Simulation summary

Crystal & Space group & Functional & κL along the highest-κ direction at 300 K (r2SCAN, BTE) [W/mK] \\
\hline
Mg2SnGeN4 & I-42m & r2SCAN & 61.04 \\
monoclinic Mg2Si5N8 & Cc & r2SCAN & 11.83 \\
In2TeS4 & I4/m & r2SCAN & 4.68 \\
orthorhombic BaTe2O6 & Cmcm & r2SCAN & 2.57 \\